According to DFT-r2SCAN, Ba2Hg3Pd7O14 [C2/m, #12] has a hydrostatic bulk modulus of 93.6 GPa.

At the DFT-r2SCAN level, CuAlTeS [Cc, #9] shows a hydrostatic bulk modulus of 69.3 GPa.

According to DFT-r2SCAN, Ti2Pd4In3 [C2/m, #12] has a hydrostatic bulk modulus of 118 GPa.

At the DFT-r2SCAN level, Pd2Pt3Ag [P-3m1, #164] shows a hydrostatic bulk modulus of 206 GPa.